With WC, we obtain for Li3LuAs2 (C2/m, No. 12) (remark: doubtful: the gap is so narrow that the bands may be crossed or inverted) a calculated bandgap of 0.02 eV.

With SOGGA, we obtain for NaTlO2 (R3m, No. 160) a me* of 0.23 m_0.

With PBEsol+D3(BJ), we obtain for MgLa2SnO6 (R-3) (+2.4% uniaxial strain along [0001]) a calculated bandgap of 4.12 eV.

Calculations on In2Ga2AlP5 (I-4m2, No. 119) (on the lattice of In2Ga2AlAs5) with HLE17 yield a calculated Eg^dir of 0.928 eV.

With r2SCAN, we obtain for hcp Al (P63/mmc) an electronic DOS in a window of about ±0.2 eV centered on the Fermi energy of 0.385 states/eV per atom and an average Fermi velocity of 15.34 10⁵ m/s.

With r2SCAN, we obtain for AuInSSe (I212121) (remark: doubtful: this method may have relaxed the cell to another structure than the given one) a static εr of 12.5.

With PET-OMAD-S (machine-learned potential), we obtain for SnPbScI7 (Cm, No. 8) a bulk modulus B0 of 12 GPa.

With MS2, we obtain for ZrMoS3Te (P3m1, No. 156) (remark: doubtful: it includes the strain energy of another functional's geometry) a formation energy per atom of -0.89 eV per atom.

With HSE06, we obtain for Pt3Cu2 (R-3m, No. 166) (at 8 GPa) a calculated bandgap of 0.00 eV.

Calculations on CGe7 (P3m1, No. 156) with PBEsol yield a formation energy per atom of 0.34 eV per atom.

With PBEsol, we obtain for Ti2SiGeO8 (I-4m2) (on the lattice of Sn2SiGeO8) (remark: without LO-TO splitting) an ω_max(Γ) of 848 cm^-1.

Calculations on YCrF6 (R-3) (-3% biaxial strain in the (0001) plane) with r2SCAN+rVV10 yield a calculated bandgap of 3.52 eV.

With r2SCAN, we obtain for La2Cu3Si (Pmm2, No. 25) a bulk modulus B0 of 77 GPa.

With r2SCAN, we obtain for Ta2W2Mo (I4mm, No. 107) a lowest q = 0 optical phonon frequency ν_opt (minus sign if imaginary) of 94.67 cm^-1.

Calculations on BaSrTi2N4 (I-4, No. 82) with PBEsol yield a direction-averaged optical dielectric constant of 7.452, a static refractive index n(0) averaged over directions of 2.730 and a Δn (ne − no) of -0.138.

Calculations on In4NAs3 (P3m1, No. 156) (at 6 GPa) with GFN1-xTB (tight binding) (remark: without LO-TO splitting) yield an ω_max(Γ) of 451 cm^-1.

With LDA, we obtain for Mg2Si (Fm-3m) (+1.5% shear strain between [001] and [110]) a strain energy per atom of 0.722 meV atom⁻¹ and a σ_shear of 0.732 GPa.

Calculations on orthorhombic Cu2GeSe3 (Imm2) (+0.5% biaxial strain in the (010) plane) with r2SCAN (remark: without LO-TO splitting) yield an ω_max(Γ) of 269 cm^-1.

Calculations on TaCr2Mn (F-43m, No. 216) (-1.2% biaxial strain in the (111) plane) with PET-OMat-S (machine-learned potential) yield a lowest q = 0 optical phonon frequency ν_opt (minus sign if imaginary) of 226.0 cm^-1.

With r2SCAN, we obtain for SrCaMgAsSb (Cmc21, No. 36) (remark: without LO-TO splitting) an ω_max(Γ) of 272 cm^-1.

Calculations on WSnS2Se2 (P-3m1, No. 164) with vdW-DF2 yield a formation energy per atom of -0.33 eV per atom.

Calculations on Mg3Cd2O5 (Immm, No. 71) (on the lattice of Mg3Zn2O5) with HSE06+BSE yield a binding energy E_bind of the lowest momentum-direct exciton of 0.488 eV and a BSE refractive index at 589 nm of 1.982.

With r2SCAN, we obtain for Ti2TaAl (Fm-3m, No. 225) an electronic DOS in a window of about ±0.2 eV centered on the Fermi energy of 0.978 states/eV per atom, an average Fermi velocity of 3.332 10⁵ m/s, a direction-averaged Drude plasma frequency of 4.382 eV and a directionally averaged resistivity–mean free path product of 9.375 10⁻¹⁶ Ω m².

Calculations on ScMnPb (P63/mmc) with PBEsol yield a lowest q = 0 optical phonon frequency ν_opt (minus sign if imaginary) of 67.06 cm^-1.